Computed values

crystal, space group, case, functional, computed band gap [eV]
TlAgPtF6, "P312, #149", -, DD-r2SCANH, 5.02
Hf2TiO5, Cmc21, at 2 GPa, PBEsol, 0.00